Calculated properties

- free pair of neutral sulfur and indium atoms, lowest electronic state found: scalar-relativistic r2SCAN ΔE from the lowest to the next-lowest electronic configuration found at R = 0.3 Å 0.16 eV, ΔE from the lowest to the next-lowest electronic configuration found at R = 0.6 Å 0.38 eV
- free pair of neutral helium and tungsten atoms, lowest electronic state found: scalar-relativistic r2SCAN ΔE from the lowest to the next-lowest electronic configuration found at R = 2.4 Å 0.79 eV, ΔE from the lowest to the next-lowest electronic configuration found at R = 2.6 Å 0.76 eV, ΔE from the lowest to the next-lowest electronic configuration found at R = 2.8 Å 0.72 eV, ΔE from the lowest to the next-lowest electronic configuration found at R = 3 Å 0.69 eV
- an isolated pair of neutral Br and Tl atoms, lowest electronic state found: scalar-relativistic r2SCAN ΔE from the lowest to the next-lowest electronic configuration found at R = 0.8 Å 0.50 eV, ΔE from the lowest to the next-lowest electronic configuration found at R = 0.9 Å 0.98 eV
- free pair of neutral nitrogen and oxygen atoms, lowest electronic state found: scalar-relativistic r2SCAN ΔE from the lowest to the next-lowest electronic configuration found at R = 0.7 Å 0.20 eV
- free pair of neutral zirconium and cesium atoms, lowest electronic state found: scalar-relativistic r2SCAN ΔE from the lowest to the next-lowest electronic configuration found at R = 1.2 Å 0.18 eV, ΔE from the lowest to the next-lowest electronic configuration found at R = 1.3 Å 0.11 eV, ΔE from the lowest to the next-lowest electronic configuration found at R = 1.4 Å 0.33 eV, ΔE from the lowest to the next-lowest electronic configuration found at R = 1.5 Å 0.10 eV, ΔE from the lowest to the next-lowest electronic configuration found at R = 1.6 Å 0.11 eV, ΔE from the lowest to the next-lowest electronic configuration found at R = 1.8 Å 0.16 eV
- free pair of neutral neon and barium atoms, lowest electronic state found: scalar-relativistic r2SCAN ΔE from the lowest to the next-lowest electronic configuration found at R = 1 Å 0.04 eV, ΔE from the lowest to the next-lowest electronic configuration found at R = 1.1 Å 0.13 eV, ΔE from the lowest to the next-lowest electronic configuration found at R = 1.2 Å 0.28 eV, ΔE from the lowest to the next-lowest electronic configuration found at R = 1.3 Å 0.43 eV, ΔE from the lowest to the next-lowest electronic configuration found at R = 1.4 Å 0.54 eV, ΔE from the lowest to the next-lowest electronic configuration found at R = 1.5 Å 0.61 eV
- an isolated pair of neutral V and Sr atoms, lowest electronic state found: scalar-relativistic r2SCAN ΔE from the lowest to the next-lowest electronic configuration found at R = 0.9 Å 0.96 eV, ΔE from the lowest to the next-lowest electronic configuration found at R = 1 Å 0.05 eV, ΔE from the lowest to the next-lowest electronic configuration found at R = 1.1 Å 0.50 eV, ΔE from the lowest to the next-lowest electronic configuration found at R = 1.2 Å 0.02 eV, ΔE from the lowest to the next-lowest electronic configuration found at R = 1.3 Å 0.28 eV, ΔE from the lowest to the next-lowest electronic configuration found at R = 1.4 Å 0.43 eV
- an isolated pair of neutral Ni and Nb atoms, lowest electronic state found: scalar-relativistic r2SCAN ΔE from the lowest to the next-lowest electronic configuration found at R = 0.9 Å 0.24 eV, ΔE from the lowest to the next-lowest electronic configuration found at R = 1 Å 0.02 eV, ΔE from the lowest to the next-lowest electronic configuration found at R = 1.1 Å 0.19 eV, ΔE from the lowest to the next-lowest electronic configuration found at R = 1.2 Å 0.26 eV, ΔE from the lowest to the next-lowest electronic configuration found at R = 1.3 Å 0.16 eV, ΔE from the lowest to the next-lowest electronic configuration found at R = 1.4 Å 0.08 eV
- an isolated pair of neutral Mg and Sb atoms, lowest electronic state found: scalar-relativistic r2SCAN ΔE from the lowest to the next-lowest electronic configuration found at R = 0.3 Å 0.36 eV, ΔE from the lowest to the next-lowest electronic configuration found at R = 0.45 Å 0.44 eV, ΔE from the lowest to the next-lowest electronic configuration found at R = 0.5 Å 0.32 eV, ΔE from the lowest to the next-lowest electronic configuration found at R = 1.1 Å 0.77 eV, ΔE from the lowest to the next-lowest electronic configuration found at R = 1.2 Å 0.60 eV, ΔE from the lowest to the next-lowest electronic configuration found at R = 1.3 Å 0.45 eV
- free pair of neutral molybdenum and iridium atoms, lowest electronic state found: scalar-relativistic r2SCAN ΔE from the lowest to the next-lowest electronic configuration found at R = 1.4 Å 0.89 eV, ΔE from the lowest to the next-lowest electronic configuration found at R = 1.5 Å 0.94 eV, ΔE from the lowest to the next-lowest electronic configuration found at R = 1.6 Å 0.98 eV, ΔE from the lowest to the next-lowest electronic configuration found at R = 2 Å 0.62 eV
- free pair of neutral argon and rubidium atoms, lowest electronic state found: scalar-relativistic r2SCAN ΔE from the lowest to the next-lowest electronic configuration found at R = 0.45 Å 0.54 eV, ΔE from the lowest to the next-lowest electronic configuration found at R = 0.6 Å 0.61 eV, ΔE from the lowest to the next-lowest electronic configuration found at R = 0.9 Å 0.45 eV, ΔE from the lowest to the next-lowest electronic configuration found at R = 1 Å 0.91 eV, ΔE from the lowest to the next-lowest electronic configuration found at R = 1.1 Å 0.41 eV, ΔE from the lowest to the next-lowest electronic configuration found at R = 1.2 Å 0.31 eV
- free pair of neutral zinc and niobium atoms, lowest electronic state found: scalar-relativistic r2SCAN ΔE from the lowest to the next-lowest electronic configuration found at R = 1.4 Å 0.06 eV, ΔE from the lowest to the next-lowest electronic configuration found at R = 1.5 Å 0.26 eV, ΔE from the lowest to the next-lowest electronic configuration found at R = 1.6 Å 0.39 eV, ΔE from the lowest to the next-lowest electronic configuration found at R = 1.8 Å 0.53 eV, ΔE from the lowest to the next-lowest electronic configuration found at R = 2 Å 0.39 eV, ΔE from the lowest to the next-lowest electronic configuration found at R = 2.2 Å 0.15 eV
- free pair of neutral xenon and barium atoms, lowest electronic state found: scalar-relativistic r2SCAN ΔE from the lowest to the next-lowest electronic configuration found at R = 0.6 Å 0.11 eV, ΔE from the lowest to the next-lowest electronic configuration found at R = 0.8 Å 0.23 eV, ΔE from the lowest to the next-lowest electronic configuration found at R = 0.9 Å 0.32 eV, ΔE from the lowest to the next-lowest electronic configuration found at R = 1 Å 0.76 eV, ΔE from the lowest to the next-lowest electronic configuration found at R = 1.1 Å 0.15 eV, ΔE from the lowest to the next-lowest electronic configuration found at R = 1.2 Å 0.39 eV
- free pair of neutral chromium and copper atoms, lowest electronic state found: scalar-relativistic r2SCAN ΔE from the lowest to the next-lowest electronic configuration found at R = 0.25 Å 0.09 eV, ΔE from the lowest to the next-lowest electronic configuration found at R = 0.45 Å 0.79 eV, ΔE from the lowest to the next-lowest electronic configuration found at R = 0.5 Å 0.01 eV, ΔE from the lowest to the next-lowest electronic configuration found at R = 0.6 Å 0.21 eV, ΔE from the lowest to the next-lowest electronic configuration found at R = 0.7 Å 0.35 eV, ΔE from the lowest to the next-lowest electronic configuration found at R = 0.8 Å 0.86 eV
- an isolated pair of neutral Ne and Cr atoms, lowest electronic state found: scalar-relativistic r2SCAN ΔE from the lowest to the next-lowest electronic configuration found at R = 1.5 Å 0.25 eV, ΔE from the lowest to the next-lowest electronic configuration found at R = 1.6 Å 0.09 eV, ΔE from the lowest to the next-lowest electronic configuration found at R = 1.8 Å 0.58 eV, ΔE from the lowest to the next-lowest electronic configuration found at R = 2 Å 0.90 eV
- free pair of neutral boron and fluorine atoms, lowest electronic state found: scalar-relativistic r2SCAN ΔE from the lowest to the next-lowest electronic configuration found at R = 0.05 Å 0.45 eV, ΔE from the lowest to the next-lowest electronic configuration found at R = 0.07 Å 0.45 eV, ΔE from the lowest to the next-lowest electronic configuration found at R = 0.125 Å 0.75 eV, ΔE from the lowest to the next-lowest electronic configuration found at R = 0.15 Å 0.46 eV, ΔE from the lowest to the next-lowest electronic configuration found at R = 0.2 Å 0.05 eV, ΔE from the lowest to the next-lowest electronic configuration found at R = 0.25 Å 0.19 eV
- free pair of neutral selenium and mercury atoms, lowest electronic state found: scalar-relativistic r2SCAN ΔE from the lowest to the next-lowest electronic configuration found at R = 2 Å 0.96 eV, ΔE from the lowest to the next-lowest electronic configuration found at R = 2.2 Å 0.44 eV, ΔE from the lowest to the next-lowest electronic configuration found at R = 2.4 Å 0.02 eV
- free pair of neutral nickel and krypton atoms, lowest electronic state found: scalar-relativistic r2SCAN ΔE from the lowest to the next-lowest electronic configuration found at R = 2 Å 0.08 eV, ΔE from the lowest to the next-lowest electronic configuration found at R = 2.2 Å 0.16 eV, ΔE from the lowest to the next-lowest electronic configuration found at R = 2.4 Å 0.17 eV, ΔE from the lowest to the next-lowest electronic configuration found at R = 2.6 Å 0.14 eV, ΔE from the lowest to the next-lowest electronic configuration found at R = 2.8 Å 0.10 eV
- free pair of neutral yttrium and niobium atoms, lowest electronic state found: scalar-relativistic r2SCAN (remark: the basis may hold a barely bound electron too tightly) ΔE from the lowest to the next-lowest electronic configuration found at R = 0.35 Å 0.68 eV
- free pair of neutral yttrium and osmium atoms, lowest electronic state found: scalar-relativistic r2SCAN ΔE from the lowest to the next-lowest electronic configuration found at R = 0.35 Å 0.12 eV, ΔE from the lowest to the next-lowest electronic configuration found at R = 0.4 Å 0.95 eV, ΔE from the lowest to the next-lowest electronic configuration found at R = 0.45 Å 0.30 eV, ΔE from the lowest to the next-lowest electronic configuration found at R = 0.5 Å 0.20 eV, ΔE from the lowest to the next-lowest electronic configuration found at R = 0.6 Å 0.48 eV, ΔE from the lowest to the next-lowest electronic configuration found at R = 0.7 Å 0.72 eV
- free pair of neutral phosphorus and argon atoms, lowest electronic state found: scalar-relativistic r2SCAN ΔE from the lowest to the next-lowest electronic configuration found at R = 0.9 Å 0.15 eV, ΔE from the lowest to the next-lowest electronic configuration found at R = 2 Å 1 eV, ΔE from the lowest to the next-lowest electronic configuration found at R = 2.2 Å 0.02 eV, ΔE from the lowest to the next-lowest electronic configuration found at R = 2.4 Å 0.70 eV
- free pair of neutral sulfur and hafnium atoms, lowest electronic state found: scalar-relativistic r2SCAN ΔE from the lowest to the next-lowest electronic configuration found at R = 0.25 Å 0.05 eV, ΔE from the lowest to the next-lowest electronic configuration found at R = 0.9 Å 0.40 eV, ΔE from the lowest to the next-lowest electronic configuration found at R = 1 Å 0.05 eV, ΔE from the lowest to the next-lowest electronic configuration found at R = 1.1 Å 0.65 eV, ΔE from the lowest to the next-lowest electronic configuration found at R = 1.2 Å 0.12 eV, ΔE from the lowest to the next-lowest electronic configuration found at R = 1.3 Å 0.04 eV
- free pair of neutral argon and lanthanum atoms, lowest electronic state found: scalar-relativistic r2SCAN ΔE from the lowest to the next-lowest electronic configuration found at R = 0.9 Å 0.09 eV, ΔE from the lowest to the next-lowest electronic configuration found at R = 1 Å 0.46 eV, ΔE from the lowest to the next-lowest electronic configuration found at R = 1.1 Å 0.78 eV, ΔE from the lowest to the next-lowest electronic configuration found at R = 1.2 Å 0.06 eV, ΔE from the lowest to the next-lowest electronic configuration found at R = 1.3 Å 0.04 eV, ΔE from the lowest to the next-lowest electronic configuration found at R = 1.4 Å 0.26 eV
- free pair of neutral helium and beryllium atoms, lowest electronic state found: scalar-relativistic r2SCAN ΔE from the lowest to the next-lowest electronic configuration found at R = 0.05 Å 0.36 eV, ΔE from the lowest to the next-lowest electronic configuration found at R = 0.07 Å 0.73 eV, ΔE from the lowest to the next-lowest electronic configuration found at R = 0.125 Å 0.24 eV, ΔE from the lowest to the next-lowest electronic configuration found at R = 0.15 Å 0.61 eV, ΔE from the lowest to the next-lowest electronic configuration found at R = 0.3 Å 0.78 eV, ΔE from the lowest to the next-lowest electronic configuration found at R = 0.35 Å 0.54 eV